Computed values

[rev-vdW-DF2] an adlayer of atomic H on Al-terminated Ni2Al3(10-11), 1.21 nm² cell (remark: not checked against measurements; the surface itself rearranges; at best metastable in rev-vdW-DF2): average formation energy per adsorbate at a coverage of 24.0 nm⁻², relative to gas-phase H2 = 0.00 eV
[rev-vdW-DF2] adlayer of atomic Cu on Al/Cu-terminated θ-CuAl2(101), in-plane cell area 1.41 nm² (remark: not checked against measurements; the surface itself rearranges; lies above a mixture of thinner and denser layers in rev-vdW-DF2): average formation energy per adsorbate with respect to solid Cu, 4.3 adsorbates/nm² = -0.05 eV